Simulation summary

Compound & Case & Method & Remark & Result \\
\hline
Pt(acac)2* + H* → Pt(acac)* + Hacac* on Pt(111) & Hacac: acetylacetone (enol), acac: acetylacetonate & harmonic transition-state theory on RPBE//rev-vdW-DF2 & the saddle is only one stage's, and another may be higher; DFT didn't follow the whole path & log10 of the forward rate constant in s⁻¹ (200 °C, per site at unit coverages) -4.1; log10 of the forward rate constant in s⁻¹ (300 °C, per site at unit coverages) -1.2; log10 of the forward rate constant in s⁻¹ (400 °C, per site at unit coverages) 0.8; log10 of the backward rate constant in s⁻¹ (300 °C, per site at unit coverages) -6.9 \\
AlCl3* dissociation into AlCl2* and Cl* on Al-terminated RuAl(100) with 13.0 preadsorbed F atoms per nm² & 1.07 nm² cell & harmonic transition-state theory on r²SCAN+rVV10//rev-vdW-DF2 & the same calculation in rev-vdW-DF2 missed its lab check on clean surfaces' barriers; the surface itself rearranges; the layer rearranges into a higher form than its reference, and a lower one may exist; the barrier may be too high, as the path starts above the reactants' lowest state; the saddle has no imaginary mode on a rigid slab; may be too fast, as any rise to the separated fragments isn't counted & log10 of the forward rate constant in s⁻¹ (200 °C) 9.5; log10 of the forward rate constant in s⁻¹ (300 °C) 9.9; log10 of the forward rate constant in s⁻¹ (400 °C) 10.2 \\
reaction Mo((CH3)3CN)2(N(CH3)2)2* → Mo((CH3)3CN)2(CH3NCH2)(N(CH3)2)* + H* on Mo(321) precovered with 1.8 (CH3)3CN per nm² & 1.67 nm² cell & harmonic transition-state theory on optB88-vdW//rev-vdW-DF2 & the same calculation in rev-vdW-DF2 missed its lab check on clean surfaces' barriers; it may split as it lands; may be too fast, as any rise to the separated fragments isn't counted & log10 of the forward rate constant in s⁻¹ (200 °C) 6.3; log10 of the forward rate constant in s⁻¹ (300 °C) 7.3; log10 of the forward rate constant in s⁻¹ (400 °C) 8.0 \\
reaction Rh(acac)(cod)* + H* → Rh(cod)* + Hacac* on Rh(211) precovered with 11.2 H per nm² & 1.78 nm² cell, Hacac: acetylacetone (enol), acac: acetylacetonate, cod: 1,5-cyclooctadiene & harmonic transition-state theory on rev-vdW-DF2 & this method missed its lab check on clean surfaces' barriers; the barrier may be too high, as the path starts above the reactants' lowest state; the barrier may be too low, as DFT didn't follow the whole path; DFT didn't follow the whole path; may be too fast, as any rise to the separated fragments isn't counted & log10 of the forward rate constant in s⁻¹ (200 °C, per site at unit coverages) -0.7; log10 of the forward rate constant in s⁻¹ (300 °C, per site at unit coverages) 1.7; log10 of the forward rate constant in s⁻¹ (400 °C, per site at unit coverages) 3.4 \\